DFT results

r2SCAN on r2SCAN+rVV10 geometries gives intact adsorbed SiHMe3 on clean m-HfO2(001) (at a coverage of 0.95/nm²) (remark: the surface is metastable, as it has a lower form; at best metastable, as a reacted form is lower) an adsorbate-induced vacuum level shift relative to the adsorbate-free surface of -0.85 eV.
TASK on r2SCAN geometries gives GaN (P63mc) with Ti on 2.78% of the Ga sites (1.2×10²¹ cm⁻³) (periodic array of neutral dopants, at the undoped r2SCAN lattice, site symmetry m, no spin-orbit coupling) (remark: not checked against measurements; another form is close in energy, and other methods may prefer it; dopant states pin the Fermi level, so the carrier count is an estimate) an electron Fermi energy referenced to the conduction band edge of 0.275 eV.
DFT (r2SCAN) gives diffusion of Mg along the Rh(111)–α-Al2O3(0001) coincidence boundary, Al2O3 being Al-terminated (domain-matched at 3:1 surface unit cells, 30° twist, Al2O3 carrying strains of -2.2% and -2.2%) (remark: this method missed its lab check; an idealized interface; the cell's two interfaces act on each other across the thin layer) an excess energy of Mg on a substitutional site over the most favorable Mg configuration there of 0.06 eV, a relative stability of the Mg_Rh–V_Rh pair (energy above the most stable Mg state there) of 0.00 eV and a ΔE of the Mg interstitial or interstitialcy vs. the most stable Mg configuration there of 0.95 eV.
RPBE//r2SCAN+rVV10 predicts that O-covered Ag(111) at a coverage of 1.2 O atoms/nm², starting from the clean surface (periodic surface cell, 0.86 nm² in area) (remark: r2SCAN+rVV10 missed its lab check on level shifts) has a work function Φ of 4.63 eV and a work function change relative to the unmodified surface of 0.37 eV.
DFT (r2SCAN) gives an O atom (bonded to 1 Ga and 2 Zn; to 1 In, 1 Ga and 2 Zn without the defect; 3.24 Å from the defect) at interstitial H (charge -1; as a hydroxyl; nearest metals Ga at 2.4 Å, Zn at 2.6 Å, In at 3.0 Å, Ga at 3.1 Å and Ga at 3.5 Å) in amorphous In-Ga-Zn oxide (In:Ga:Zn = 1:2:1) (remark: not checked against measurements; a learned potential made the glass; it may ionize in a larger cell; metals trap two of the electrons, and in HSE06 such forms are almost never as stable as charge +1; without the cell's charged background, about 0.2 eV higher per unit of positive charge; with the core hole its sign may differ) an O 1s binding energy shift in the initial-state approximation, relative to the O mean in the pristine film of -0.65 eV and an O 1s binding energy shift without final-state effects, relative to the same atom in the absence of the defect of -0.60 eV.
LAK on r2SCAN geometries gives an O atom (bonded to 1 In and 3 Zn; 2.55 Å from the defect) at an O vacancy (charge +2; the missing O was bonded to 1 In and 3 Zn; nearest metals Zn at 2.2 Å, Zn at 2.2 Å, In at 2.6 Å, Zn at 2.6 Å and Zn at 3.5 Å) in amorphous oxide of In and Zn in the atomic ratio 1:3 (remark: such values missed their lab check; a learned potential made the glass) a ¹⁷O quadrupolar coupling constant C_Q of -2.19 MHz.
rev-vdW-DF2 predicts that the H-loss step CH3OH* → CH3O* + H* on the ScSi(010) slab (Sc/Si-terminated, bulk cell edges c < a < b) has an O-H bond length in the transition state (breaking bond) of 1.34 Å, a magnitude of the TS imaginary frequency with the slab atoms held fixed of 1146 cm^-1, a q_ads(TS), net Bader charge of -0.62 e and an E_ZPE(TS) − E_ZPE(IS) of -0.20 eV.
HSE06 ΔSCF on r2SCAN+rVV10 geometries gives a Cl atom (bonded to Al of the surface) of reacted SiH2Cl2 (split into ClH2Si (on Al and F) and Cl (on Al)) on AlN(0001), with three F for every four top Al atoms (coverage 1.00 per nm²) (remark: not checked against measurements; the slab has an unscreened polarization field; other products may be lower) a Cl 2p3/2 binding energy shift relative to Cl bonded to Si in gas-phase SiH2Cl2 of -2.12 eV.
DFT (r2SCAN) gives an O atom (bonded to 2 In and 2 Zn; 3.07 Å from the defect) at an O vacancy (charge 0; the missing O was bonded to 2 In and 2 Zn; nearest metals Zn at 1.5 Å, In at 1.9 Å, In at 2.0 Å, Zn at 2.9 Å and Zn at 3.5 Å) in a-InGaZnO (In:Ga:Zn = 5:1:3) (remark: not checked against measurements; a learned potential made the glass; the structure isn't a minimum in HSE06; with the core hole its sign may differ) an O 1s binding energy shift in the initial-state approximation, relative to the O mean in the pristine film of -0.21 eV and an O 1s binding energy shift without final-state effects, relative to the same atom in the absence of the defect of -0.19 eV.
r2SCAN molecular dynamics predicts that the recoil ejection of F from the surface of GaN(0001) with θ(F) = 3/4 ML, 1 ML being one per top Ga (5.735 eV primary knock-on atom F in the topmost position, 1 F–Ga bond to the slab, directed along the normal toward vacuum, 1.05 nm² cell, 0 K, one simulation) has a magnetic moment from the spin density inside the F's atomic spheres at a simulation time of 7.38 fs of 0.00 μB, a magnetic moment from the spin density inside the F's atomic spheres at a simulation time of 16.32 fs of 0.00 μB, a magnetic moment from the spin density inside the F's atomic spheres at a simulation time of 25.64 fs of 0.00 μB, a magnetic moment from the spin density inside the F's atomic spheres at a simulation time of 39.69 fs of 0.42 μB and a magnetic moment from the spin density inside the F's atomic spheres at a simulation time of 56.3 fs of 0.51 μB.
DFT (r2SCAN) gives V substituted at the Ta position in non-crystalline Ni50Ta50 (averaged over sites) (remark: not checked against measurements; a learned potential made the glass; only 2 sites gave a value; sites were chosen for an easy hop of the host's atom) a solute–vacancy binding energy for an adjacent Ta vacancy (positive = attraction) of -0.34 eV and a migration barrier into a neighboring Ta vacancy of 0.27 eV.
RPBE ΔSCF on r2SCAN+rVV10 geometries gives a Cl atom (bonded to Si of the surface; one of 2 alike) of reacted PCl3 (split into P (on Co and Si), 2 × Cl (on Si) and Cl (on Co and Si)) on bare CoSi2(111), ending in a Si-Co-Si trilayer (coverage 0.91 per nm²) (remark: not checked against measurements; other products may be lower) a Cl 2p3/2 binding energy shift relative to Cl bonded to P in gas-phase PCl3 (work function of the adsorbate-free surface added) of -2.86 eV.
optB88-vdW//rev-vdW-DF2 predicts that the reaction Rh(acac)(CO)2* → Rh(acac)(CO)* + CO* on Rh(211) precovered with 7.9 NH per nm² (1.78 nm² cell, acac: acetylacetonate) (remark: the same calculation in rev-vdW-DF2 missed its lab check on clean surfaces' barriers; the barrier may be too high, as the path starts above the reactants' lowest state; the layer rearranges into a higher form than its reference, and a lower one may exist) has a transition-state energy relative to the adsorbed reactant of 0.46 eV and an apparent activation energy relative to the gas-phase reactant of -1.60 eV.
r2SCAN+rVV10 predicts that layered hexagonal (held flat) GaN with Ca on 12.5% of the cation sites and Ge on 12.5% of the cation sites (stress-free, one quasi-random Ga36Ca6Ge6N48 cell) has an effective coordination number (ECN) of Ga of 3.7, a mean bond length of gallium atoms of 1.967 Å, an effective coordination number (ECN) of Ge of 4.2, a mean bond length of germanium atoms of 1.938 Å, an effective coordination number (ECN) of Ca of 4.7 and a mean bond length of calcium atoms of 2.265 Å.
hybrid DFT (HSE06) gives a chromium dopant on a gallium site (Cr(Ga)) in luzonite Ga0.75Al0.25As in P-43m (ordered alloy) (remark: this method missed its lab check on levels) a PL band width W(300 K) for electron capture by the 0 state of 0.22 eV.
PBEsol on HSE06 geometries gives the complex formed by a lanthanum dopant on a zirconium site and a lanthanum dopant on a zirconium site (La(Zr)–La(Zr)) in m-O2Zr (charge -1, spin 1/2, about C1 symmetry, nucleus: La with 7 O at 2.21 to 2.54 Å, part of the defect, 2.54 Å from the atom with the most spin) (remark: this charge is never the stable one) a spin-up minus spin-down electron count in the atom's Voronoi cell of 0.005 electrons.
PBEsol on HSE06 geometries gives the complex formed by a zinc dopant on a gallium site and a hafnium dopant on a gallium site (Zn(Ga)–Hf(Ga)) in beta-Ga2O3 (charge +1, spin 1/2, on the Ga site with 4 O at a mean 1.84 Å and the Ga site with 6 O at a mean 2.00 Å, about C1 symmetry, nucleus: O with 3 Ga at 1.87 to 2.03 Å, 2.38 Å from the atom with the most spin) a ¹⁷O isotropic hyperfine coupling constant of -35.8 MHz, a ¹⁷O anisotropic hfi parameter (A∥ − a)/2 of -42.8 MHz, a ¹⁷O quadrupole coupling constant of 0.86 MHz and a spin-up minus spin-down electron count in the atom's Voronoi cell of 0.270 electrons.
LAK on r2SCAN geometries predicts that an O atom (bonded to 1 Ga and 2 Zn; 3.98 Å from the defect) at interstitial H (charge +1; as a hydroxyl; nearest metals Zn at 2.4 Å, Ga at 2.4 Å, Zn at 2.5 Å, Zn at 2.7 Å and Ga at 2.9 Å) in amorphous oxide of Ga and Zn in the atomic ratio 1:2 (remark: such values missed their lab check; a learned potential made the glass; the sign means little, as η is near 1) has a ¹⁷O quadrupolar coupling constant C_Q of 4.48 MHz.
PBEsol on r2SCAN geometries gives a chromium dopant on a zirconium site (Cr(Zr)) in cubic NZr in Fm-3m (remark: not checked against measurements) a defect formation energy of dissolved Cr, chemical potentials fixed by bulk Cr and bulk Zr of 3.63 eV.
LAK on r2SCAN+rVV10 geometries gives Ti-doped 2H-MoSe2 (P63/mmc) with 4.17% of Mo sites substituted (6.7×10²⁰ cm⁻³) (layered bulk, periodic dopants (q = 0), undoped r2SCAN+rVV10 cell, w/o SOC) (remark: the same calculation in HSE06 missed its lab check) a plasma effective mass of holes (undoped host, rigid bands, same carrier density) of 0.990 mₑ and a bare plasma frequency ω_p of the pristine host under rigid-band p-type doping to the same carrier density of 1.37 eV.
harmonic transition-state theory on rev-vdW-DF2 predicts that the surface reaction N2H4(ads) → 2 NH2(ads) on Mo(110) with (CH3)3CN preadsorbed at a coverage of 2.9 nm⁻² (slab area 1.75 × 10⁻¹⁴ cm² per cell) (remark: this method missed its lab check on clean surfaces' barriers; any barrier to entering the layer is left out) has a log10 of the reactive uptake coefficient at 300 °C, excluding site blocking by the layer of 0.0.
DFT (r2SCAN) gives a scandium dopant on a zinc site (Sc(Zn)) in zinc-blende SZn in F-43m a d_min(Sc–S), q = 0 of 2.50 Å and a Sc off-site displacement, q = 0 of 0.05 Å.
PBEsol ΔSCF on r2SCAN+rVV10 geometries gives a C atom (in a molecule with no bond to the surface; bonded to 3 H and N; one of 4 alike) of intact adsorbed SiH2(NMe2)2 on (101) face of alpha-cristobalite SiO2 carrying 4.9 hydroxyls per square nanometre as single silanols (at a coverage of 0.61/nm²) (remark: not checked against measurements) a core-level C 1s binding-energy shift (relative to C bonded to 3 H and N in gaseous SiH2(NMe2)2) of 0.36 eV.
transition-state theory on HSE06-D3(BJ) on r2SCAN+rVV10 geometries gives one Si atom on free-standing graphene with a single C vacancy whose 3 rim atoms are replaced by N (remark: not checked against measurements; only between two bound sites, not for getting free; leaving the opening costs more; rough, by a factor of ten or more; no tunnelling) a log₁₀ of the rate in s⁻¹ of crossing the membrane's permeation barrier from the landing site (T = 25 °C) of -40.9 and a log₁₀ of the rate in s⁻¹ of crossing the membrane's permeation barrier from the landing site (T = 400 °C) of -11.1.
HSE06 ΔSCF on r2SCAN geometries gives the O atom (of those within 4 Å) whose 1s level changes most at interstitial H (charge -1) in amorphous oxide of In and Zn in the atomic ratio 1:1 (remark: not checked against measurements; a learned potential made the glass; some sites may ionize in a larger cell; some sites aren't minima in HSE06; some sites include a lasting rearrangement of the glass; most sites probably have a lower form) an O 1s XPS BE shift variability between sites (1 SD, n = 29) of 0.34 eV.
hybrid DFT (HSE06) predicts that an In vacancy near the interface of HfO2 on In-terminated InAs(001) (3.5 Å into the InAs from interface 2, the lower cation-terminated (001) face of InAs against HfO2, at a site bonded to 4 As) (remark: one site in one model; shallow levels aren't counted; the defect moves or rebonds away from this site) has a stable charge from the valence band maximum to the conduction band minimum of InAs of 1 e.
LAK on r2SCAN geometries predicts that an In atom (bonded to 6 O at 2.04 to 2.35 Å) in amorphous In-Zn oxide (In:Zn = 2:1) (defect-free, quenched sample 6) (remark: such values missed their lab check, which had only other elements; a learned potential made the glass) has a ¹¹⁵In nuclear quadrupole coupling constant (C_Q) of -325 MHz.
DFT-LDA predicts that perovskite KNbO3 ((110) film at 0% biaxial strain, space group R3m, pseudocubic axes a ≤ b) (remark: not checked against measurements; one mode may be slightly unstable) has a cell parameter a of 3.965 Å, a unit cell parameter b of 3.965 Å, a length of lattice vector c of 3.964 Å, a cell volume per formula unit of 62.31 Å3 and a mean metal–anion–metal bridging angle between octahedra of 173.4 °.
transition-state theory on RPBE//r2SCAN+rVV10 predicts that the reaction GeCl2(g) + Cl* → GeCl3* (insertion in a surface bond) at a surface Ge atom on Cl/Ge(111) (slab model with a 1.25 nm² lateral cell) (remark: not checked against measurements) has a log10 of the rate in s⁻¹ per unoccupied site for gas-phase reactant at 1 Torr crossing the barrier at 300 °C of -14.4, a log10 of the rate in s⁻¹ per unoccupied site for gas-phase reactant at 1 Torr crossing the barrier at 400 °C of -12.2 and a log10 of the rate in s⁻¹ per unoccupied site for gas-phase reactant at 1 Torr crossing the barrier at 500 °C of -10.5.
hybrid DFT (HSE06) predicts that the complex formed by silicon on the nitrogen site and a boron dopant on a silicon site (Si(N)–B(Si)) in β-N4Si3 in P63/m (3-coordinate N site, mean N–Si bond length 1.73 Å, spin-only moments 0 μB (charge 0) and 1 μB (charge -1)) (remark: the same atoms are lower as another defect; one charge is never the lowest (negative U); from an extrapolated curve; such barriers missed their lab check, and real ones can be far lower) has a classical e⁻ capture barrier (CCD curve crossing, q_initial = 0) of 0.00 eV.
r2SCAN+rVV10 gives the band of the rock of CH3 bonded to C (mixed with the C-C stretch of CH3 bonded to C; the highest in wavenumber of 3 such; one mode per cell) at the reacting site before the step O-H* + O-SiH2(NHtBu)* → (O)2SiH2* + tBuNH2 (earlier: SiH2(NHtBu)2 binds at O-H and loses NHtBu as tBuNH2) on amorphous InGaZnO4 surface with 6.9 OH groups per nm² (computational cell 1.2 nm² in area) (remark: not checked against measurements; one small patch, and a learned potential made the glass) an I_IR per cell (E ⊥ surface) of 0.2 km/mol.
harmonic transition-state theory on r2SCAN+rVV10//rev-vdW-DF2 predicts that the reaction Al(CH3)2(Cp)* → Al(CH3)2* + (Cp)* on Al-terminated NiAl(100) (remark: the same calculation in rev-vdW-DF2 missed its lab check on barriers; an adsorbate's ring lies on the surface, and has nearly left its metal; no saddle was found on the path) has a log₁₀ of the forward rate constant k_f (s⁻¹) at 200 °C of 13.0, a log₁₀ of the forward rate constant k_f (s⁻¹) at 300 °C of 13.1 and a log₁₀ of the forward rate constant k_f (s⁻¹) at 400 °C of 13.1.